Formula	Space group	Method	Result
La3AgIn3Ge2	P-62m, hexagonal	r2SCAN	quadrupole coupling size (Ge) 63.4 MHz; highest NQR line (Ge) 10.6 MHz
MgPtZn	Imma, orthorhombic	r2SCAN	formation energy -0.68 eV/atom
YCo2Sn2	P21/m, monoclinic	r2SCAN	log moment slope with log volume 3.20; hydrostatic bulk modulus 86.1 GPa
WMo	Cmmm, orthorhombic	r2SCAN	elastic constant (C11) 525 GPa; elastic constant (C12) 185 GPa; elastic constant (C13) 183 GPa; elastic constant (C22) 484 GPa; elastic constant (C23) 225 GPa; elastic constant (C33) 481 GPa